Simulation summary

When an As4Cu3Mn4(101) slab (space group I-42m) is calculated with the study of adsorption in BEEF-vdW (on RPBE's structures), the spread of the adsorption energy of CH3 over BEEF-vdW's ensemble is 0.20 eV.